Calculated properties

Formula, Space group, Theory, Remark, Formation energy [eV/atom]
Ag3SbO4, "P-43n, no. 218", LDA, doubtful: it includes the strain energy of another functional's geometry, -0.62